DFT results

- orthorhombic InPbPd (Ima2, orthorhombic): HSE06 E_f -0.42 eV per atom
- LaPdNiGe2 (P4/nmm): r²SCAN E_f -0.83 eV per atom
- tetragonal Ag4Ba3La (P4/mmm, tetragonal): PBEsol E_f -0.20 eV per atom
- rhombohedral AgAu2Zn4 (R-3m, rhombohedral): r²SCAN E_f -0.17 eV per atom
- cubic PoSe3 (Im-3m, cubic): PBEsol+SOC (remark: doubtful: it includes the strain energy of another functional's geometry) E_f 0.07 eV per atom
- orthorhombic GaOZr3 (Cmcm, orthorhombic): r²SCAN E_f -1.51 eV per atom
- CsRbBr2F2 (Cmcm): SevenNet-l3i5 (machine-learned potential) E_f -1.88 eV per atom
- orthorhombic Ba2Cu3O5 (Immm, orthorhombic): MACE-MPA-0 (machine-learned potential) E_f -1.50 eV per atom
- orthorhombic Ba4H4SeTe (Cmmm, orthorhombic): HSE06 E_f -1.19 eV per atom
- tetragonal As4CdGeSiZn (I-4, tetragonal): vdW-DF3-opt2 E_f -0.09 eV per atom
- orthorhombic Hf2In3Rh2Sc (Ama2, orthorhombic): OFR2 (remark: doubtful: it includes the strain energy of another functional's geometry) E_f -0.64 eV per atom
- monoclinic Bi2MoO6 (C2/m, monoclinic): r²SCAN E_f -1.76 eV per atom
- orthorhombic CoNbSi (Pnma, orthorhombic): PET-OMat-S (machine-learned potential) E_f -0.72 eV per atom
- trigonal AuCo2Cu3Sn6 (P312, trigonal): rMS-RPBEl (remark: doubtful: it includes the strain energy of another functional's geometry) E_f -0.08 eV per atom
- Co2InAg3Cu4 (Amm2): PBEsol E_f 0.15 eV per atom
- monoclinic CuFe3Sb4Te4 (Pm, monoclinic): PET-OMat-S (machine-learned potential) (remark: not the ground state) E_f 0.20 eV per atom
- trigonal Mo3Nb4Ru2 (P-3m1, trigonal): r²SCAN E_f -0.19 eV per atom
- tetragonal CeCo2Ge2 (I4/mmm, tetragonal): PBEsol E_f -0.60 eV per atom
- tetragonal Al4Co3Cu (P4/mmm, tetragonal): r²SCAN E_f -0.47 eV per atom
- Sc4ZrRh5 (P4/mmm): r²SCAN+D3(BJ) E_f -1.06 eV per atom
- tetragonal CuMo (P4/mmm, tetragonal): r²SCAN E_f 0.25 eV per atom
- orthorhombic CKN (Pmmn, orthorhombic): PET-OMAD-S (machine-learned potential) E_f -0.23 eV per atom [expt.: CKN (Fm-3m): formation enthalpy = -113 kJ/mol (298 K)]
- tetragonal AlAuGa5La (P4mm, tetragonal): r²SCAN E_f -0.45 eV per atom
- Co2PdAl3 (P4/mmm): GAM (remark: doubtful: it includes the strain energy of another functional's geometry) E_f -0.57 eV per atom
- tetragonal Br6Cs2HgPt (I4/mmm, tetragonal): r²SCAN E_f -1.24 eV per atom
- Hf6In2S (Fm-3m): r²SCAN+D3(BJ) E_f -0.52 eV per atom
- orthorhombic SnTe4Zr (Cmc2_1, orthorhombic): r²SCAN+rVV10 E_f -0.64 eV per atom
- rhombohedral N8Sc3Ti5 (R-3m, rhombohedral): r²SCAN+rVV10 (remark: doubtful: it includes the strain energy of another functional's geometry) E_f -2.14 eV per atom
- monoclinic Br2Cl2FrK2Rb (P2/m, monoclinic): HSE06 E_f -1.96 eV per atom
- tetragonal Ag3Cu (P4/mmm, tetragonal): SevenNet-l3i5 (machine-learned potential) E_f 0.05 eV per atom
- WB2 (R-3m): BLYP (remark: doubtful: it includes the strain energy of another functional's geometry) E_f -0.21 eV per atom
- Zr8N8TeSe3 (Imm2): PBEsol E_f -1.71 eV per atom